Calculated properties

Formula	Space group	System	Method	Result
RbOs2O6 β-pyrochlore	-	(210)-oriented surface, outermost layer O, subsurface RbO2, O and Os2O2	DFT-r2SCAN	work function 5.32 eV
tetragonal Ba3GaO5	I4/mcm	(110)-oriented surface, outermost layer a half layer of O, subsurface Ba2Ga2O4	DFT-r2SCAN	work function 4.71 eV
antiperovskite Mn3AgN	-	(110)-oriented surface, outermost layer a half layer of MnAgN, subsurface 2 Mn	DFT-r2SCAN	surface energy 1.76 J/m²
Bi2Te3	C2/m	Bi vacancy, site 4i at 0.02 0 0.29, in the growth that favours it most	r2SCAN+rVV10 with HSE06 band edges	formation energy with Fermi level at valence band top (charge +1) 0.20 eV; formation energy with Fermi level at valence band top (charge 0) 0.73 eV; formation energy with Fermi level at valence band top (charge -1) 0.99 eV; formation energy with Fermi level at valence band top (charge -2) 1.83 eV; formation energy with Fermi level at valence band top (charge -3) 1.87 eV